First-principles data

Within HSE06 hybrid DFT, neutral antisite Al on the Y sublattice (Al_Y) in Y2Cu3Zn4Al (P-4m2) (40 atoms/cell) is found to have a DOS within ~0.4 eV of E_F of 0.406 states/eV per atom.

Ir3Ni4 (I4/mmm) was studied in DFT (PBEsol) (remark: doubtful: the average over energy may be far from the value at the Fermi level itself, and can even change the other way), where its DOS within ~0.4 eV of E_F equals 1.537 states/eV per atom.

Within HSE06 hybrid DFT, S-site As (As_S) in Rb2NiS2 (Immm) (6.25% As doping) is found to have a calculated largest energy gap near the Fermi level of 1.140 eV, a calculated highest occupied to lowest unoccupied eigenvalue gap of 1.140 eV, a total magnetic moment per cell of 1 Bohr magnetons and a maximum local spin moment of 0.247 Bohr magnetons.

Within DFT (PBEsol), Ga2Al2NP3 (P3m1) (remark: without LO-TO splitting) is found to have a top zone-centre optical mode of 588 cm-1.